Q: What does r2SCAN give for tetragonal SrNiRuGe2 (I-4m2) (+1.6% isotropic strain within the (100) plane)?
A: The c-axis lattice parameter is 11.35 angstrom, the crystal density is 6.862 g cm⁻³, the mean nearest-neighbor separation is 2.572 angstrom, the shortest bond length from Sr to its first coordination sphere is 3.290 angstrom, the largest Sr–ligand distance in the first coordination shell is 3.532 angstrom and the (100) out-of-plane strain is -1.040 %.

Q: What does r2SCAN give for C40 niobium disilicide (P6_222) (-1.5% isotropic strain within the (10-10) plane)?
A: The c-axis lattice parameter is 6.477 angstrom, the crystal density is 5.814 g cm⁻³, the mean nearest-neighbor separation is 2.542 angstrom, the shortest bond length from Nb to its first coordination sphere is 2.576 angstrom, the largest Nb–ligand distance in the first coordination shell is 2.856 angstrom and the (10-10) out-of-plane strain is 0.619 %.
In experiments on unstrained NbSi2 (hexagonal, P6222), a = 4.79, c = 6.583 Å (powder, X-ray diffraction) and the density is 5.5 g/cm³.

Task: estimate the r2SCAN result for tetragonal MgMnCoPt (P-42m) (+1% isotropic strain within the (100) plane).
Answer: c-axis lattice parameter 6.235 angstrom, crystal density 9.709 g cm⁻³, mean nearest-neighbor separation 2.603 angstrom, shortest bond length from Mn to its first coordination sphere 2.552 angstrom, largest Mn–ligand distance in the first coordination shell 3.274 angstrom and (100) out-of-plane strain -1.237 %

Task: estimate the r2SCAN result for rhombohedral KLiNb2S6 (R3) (+1% isotropic strain within the (10-10) plane).
Answer: c-axis lattice parameter 23.47 angstrom, crystal density 2.675 g cm⁻³, mean nearest-neighbor separation 2.447 angstrom, shortest bond length from K to its first coordination sphere 3.258 angstrom, largest K–ligand distance in the first coordination shell 3.282 angstrom and (10-10) out-of-plane strain -0.409 %

Task: estimate the HSE06 result for hexagonal CdZnSSe (P6_3mc) (+2% isotropic strain within the (10-10) plane).
Answer: c-axis lattice parameter 13.66 angstrom, crystal density 4.834 g cm⁻³, mean nearest-neighbor separation 2.441 angstrom, shortest bond length from Cd to its first coordination sphere 2.545 angstrom, largest Cd–ligand distance in the first coordination shell 2.685 angstrom and (10-10) out-of-plane strain -1.817 %

Q: What does r2SCAN give for tetragonal BaRuPF (P4/nmm) (under uniaxial strain of -1% in the [100] direction)?
A: The c-axis lattice parameter is 9.394 angstrom, the crystal density is 6.160 g cm⁻³, the mean nearest-neighbor separation is 2.464 angstrom, the shortest bond length from F to its first coordination sphere is 2.605 angstrom, the largest F–ligand distance in the first coordination shell is 2.877 angstrom and the average lateral strain is 0.336 %.

Q: What does r2SCAN give for rhombohedral MoCo3Si4 (R3) (-1.5% isotropic strain within the (10-10) plane)?
A: The c-axis lattice parameter is 7.898 angstrom, the crystal density is 6.915 g cm⁻³, the mean nearest-neighbor separation is 2.298 angstrom, the shortest bond length from Mo to its first coordination sphere is 2.392 angstrom, the largest Mo–ligand distance in the first coordination shell is 2.819 angstrom and the (10-10) out-of-plane strain is 1.268 %.

Task: estimate the r2SCAN result for HfV2C2 (R-3m) (-1.5% uniaxial strain along [11-20]).
Answer: c-axis lattice parameter 21.63 angstrom, crystal density 8.806 g cm⁻³, mean nearest-neighbor separation 2.075 angstrom, shortest bond length from V to its first coordination sphere 2.025 angstrom, largest V–ligand distance in the first coordination shell 2.043 angstrom and average lateral strain 0.311 %

Q: What does HSE06 give for rhombohedral NiPbH6 (R-3m) (+2.4% isotropic strain within the (10-10) plane)?
A: The c-axis lattice parameter is 12.11 angstrom, the crystal density is 5.999 g cm⁻³, the mean nearest-neighbor separation is 1.627 angstrom, the shortest bond length from Ni to its first coordination sphere is 1.490 angstrom, the largest Ni–ligand distance in the first coordination shell is 1.491 angstrom and the (10-10) out-of-plane strain is -1.653 %.

Task: estimate the PBEsol result for tetragonal CsRb2ReO4 (I-4) (under uniaxial strain of -3.6% in the [110] direction).
Answer: c-axis lattice parameter 8.367 angstrom, crystal density 5.304 g cm⁻³, mean nearest-neighbor separation 2.199 angstrom, shortest bond length from O to its first coordination sphere 1.829 angstrom, largest O–ligand distance in the first coordination shell 1.834 angstrom and average lateral strain 1.839 %

Task: estimate the PBEsol result for tetragonal VSn4 (I-42m) (under uniaxial strain of +2% in the [100] direction).
Answer: c-axis lattice parameter 6.443 angstrom, crystal density 7.374 g cm⁻³, mean nearest-neighbor separation 2.725 angstrom, shortest bond length from V to its first coordination sphere 2.725 angstrom, largest V–ligand distance in the first coordination shell 2.743 angstrom and average lateral strain -0.879 %

Task: estimate the rev-vdW-DF2 result for triclinic H3Te2 (P1) (remark: doubtful).
Answer: c-axis lattice parameter 7.123 angstrom